{"formula": "wurtzite AlN", "sg": "P63mc", "case": "Y on Al's site next to Y on Al's site, charge -1, spin 1/2, about Cs symmetry, nucleus: Al with 4 N at 1.79 to 1.92 Å, 3.28 Å from the atom with the most spin", "xc": "r²SCAN on HSE06 geometries", "remark": "the sign means little, as η is near 1", "²⁷Al quadrupolar coupling constant [MHz]": 4.53}